Simulation summary

Calculations on rock-salt hafnium monocarbide (+3% biaxial strain in the (111) plane) with HSE yield a density of electronic states g(E) within roughly 0.2 eV on either side of the Fermi level of 0.106 states/eV per atom, a total energy per atom referenced to zero strain of 37.65 meV per atom and an average in-plane stress (tensile positive) of 15.46 GPa.
Calculations on TiVGe<sub>4</sub> (F222, no. 22) with HISS yield a density of electronic states g(E) within roughly 0.2 eV on either side of the Fermi level of 0.278 states/eV per atom.